Simulation summary

HSE06@PBE run on Sn3SSe5, nanosheet finished: theoretical widest gap near the Fermi level = 1.558 eV, theoretical gap between filled and empty levels = 1.558 eV
r2SCAN+D3(BJ)-ATM run on hexagonal AcCl3 (space group P6_3/m, #176), strontium substituting for actinium, 25% Sr doping finished: net spin moment of the cell = 0.999 μB, largest spin moment on one atom = 0.109 μB
PBE run on Sn3Se3S2O, sheet (remark: doubtful) finished: electron affinity = 5.28 eV
PBE+D3(BJ) run on trigonal Sn2PtS4Se2 (space group P3m1, #156) finished: elastic constant C33 = 29.97 GPa, elastic constant C44 = 14.34 GPa
PBE+D3 run on Al2PSb (space group R3m), (11-20) surface, 12.4 Å film (remark: doubtful: it includes the strain energy of another functional's geometry) finished: surface energy = 0.70 J/m2
PBEsol run on monoclinic TaZrS4 (space group P2/m, #10) finished: density of states within about 0.2 eV of the Fermi level = 0.338 states/eV per atom
PBEsol run on Au5Ag, thin (110)-oriented layer, around 8 Å thick, {210} surface in the parent cubic setting, substitutional Pd on the outermost Au sites finished: density of states within about 0.2 eV of the Fermi level = 0.362 states/eV per atom
r2SCAN run on monoclinic Ge2SeTe (space group Cm, #8) finished: lattice constant a = 7.650 Å, lattice constant b = 4.063 Å, lattice constant c = 6.991 Å, density = 5.659 g/cm³, mean distance to the nearest neighbour = 2.667 Å, β of the conventional cell = 108.2 °